r²SCAN gives HfN (space group P63/mmc, #194) an orbital-resolved DOS at EF for Hf 5d (eV⁻¹ per Hf atom) of 0.34 and an orbital-resolved DOS at EF for N 2p (eV⁻¹ per N atom) of 0.072.
r²SCAN gives Y2Ni2In3 (space group C2/m, #12) an orbital-resolved DOS at EF for Y 4d (eV⁻¹ per Y atom) of 1.09, an orbital-resolved DOS at EF for Ni 3d (eV⁻¹ per Ni atom) of 0.67, an orbital-resolved DOS at EF for In 5s (eV⁻¹ per In atom) of 0.044 and an orbital-resolved DOS at EF for In 5p (eV⁻¹ per In atom) of 0.50.